| Crystal | Symmetry | System | Theory | Result |
|---|---|---|---|---|
| BaMn2Pb2 | I4/mmm, tetragonal | - | PBEsol+DMFT | max. long-lived d moment (PM state) 3.684 μB; largest instantaneous d-electron local moment 3.787 μB |
| H3PSe4 | Cm | - | MACE-MPA-0+D3(BJ) (machine-learned potential) | mean atomic volume 23.4 Å3/atom |
| CoAu2PdIn | P3m1, trigonal | - | r²SCAN | theoretical E_gap 0.00 eV |
| Nb2C | P-3m1, trigonal | biaxially strained by -1% in the (11-20) plane | HSE06 | DOS within ~0.2 eV of E_F 0.237 states/eV per atom; average band velocity magnitude at E_F 3.980 10⁵ m/s; E_strain 4.058 meV per atom; mean biaxial stress (tension positive) -4.990 GPa |